Simulation summary

| crystal | space group | system | functional | remark | result |
|---|---|---|---|---|---|
| rhombohedral yttrium oxyfluoride | - | Zn diffusing interstitially, charge state 0 | HSE06 hybrid DFT | - | migration energy in the (0 0 1) plane 0.90 eV |
| Zn2SnSiP4 | I-4 | Sb on the Sn site | r²SCAN with HSE06 band edges | - | number of unpaired electrons in the +1 charge state 0.00; number of unpaired electrons in the 0 charge state 1; number of unpaired electrons in the -1 charge state 0.00 |
| Mn5Ge | Cmmm | (110) surface, terminated by Mn over Mn, Mn and Ge | r2SCAN meta-GGA | - | work function Φ 3.87 eV |
| stannite Cu2MnSnSe4 | I-42m | (103) surface, ending in Se over Mn, from the bulk band edges | HSE06 hybrid DFT | - | electron affinity 5.16 eV |
| ZnIn2Te3Se | P1 | Se-on-Te antisite defect, lattice site 1a (0.39 0.36 0.73), growth environment most favourable for its incorporation | r²SCAN+rVV10 with HSE06 band edges | - | ΔEf(q = 0) with the Fermi energy at the VBM 0.03 eV |
| GaAs (gallium arsenide) | - | Pd diffusing interstitially, charge state 0 | HSE06 hybrid DFT | - | 3D migration barrier 0.07 eV |
| antifluorite magnesium stannide | Fm-3m | excess electron self-trapped as a small polaron | r2SCAN meta-GGA | no self-trapped carrier was found | polaron binding energy 0.00 eV |
| TiSnO3 | P21/m | vacant O site, Wyckoff position 2e at (0.81, 0.25, 0.33) | r²SCAN+rVV10 with HSE06 band edges | - | zero-phonon line (ZPL) for electron capture at q = +2 1.67 eV; reorganization energy for electron capture by the q = +2 defect 0.66 eV; average phonon energy for electron capture in charge state +2 62 meV; lower bound on the HR factor for electron capture at charge +2 10.8; classical electron capture barrier ΔEb (initial charge +2) 0.38 eV; PL peak position for radiative electron capture by the +2 charge state 1.00 eV |
| Ca2MgZnBi4 | I-4m2 | neutral vacant Mg site, Mg-rich limit | r²SCAN+rVV10 | - | formation energy E_f 1.06 eV |
| tetragonal rutile tin dioxide | - | pair made of a vacant Sn site and F on the O site | PBE0 | the host may rearrange around F_O–v_Sn(+1); F_O–v_Sn can rearrange into a lower defect; v_Sn(0) can rearrange into a lower defect; the host may rearrange around v_Sn(0); v_Sn can rearrange into a lower defect | pairing energy (> 0 is attractive) for F_O^{+1} + Va_Sn^{0} -> (F_O-Va_Sn)^{+1} 1.47 eV |
| InGeTe3 | R-3 | (0001) surface, terminated by 3 Te over Ge, from the bulk band edges | r²SCAN+rVV10 | - | electron affinity 4.61 eV |
| Sr3CrTi2O9 | P-3m1 | - | r2SCAN meta-GGA | - | minimum Cr–O interatomic distance 1.91 Å; minimum Ti–O interatomic distance 1.95 Å; minimum Sr–O interatomic distance 2.73 Å |